Computed values

Q: What does harmonic phonons (r2SCAN+U, with PBEsol+U's Born charges) give for VZrF6 in Fm-3m?
A: The softest zone-centre optic mode frequency (r²SCAN+U, negative when imaginary) is 4 cm^-1, the ω_max(Γ) (r2SCAN+U, no LO-TO splitting) is 632 cm^-1, the lowest phonon frequency at cell-doubling wave vectors (r2SCAN+U, negative if imaginary) is 8 cm^-1, the lowest phonon frequency ω_min in r2SCAN+U (negative if imaginary, otherwise set to 0) is 0 cm^-1, the maximum phonon frequency ω_max calculated with r²SCAN+U is 639 cm^-1 and the average phonon frequency (r2SCAN+U) is 274 cm^-1.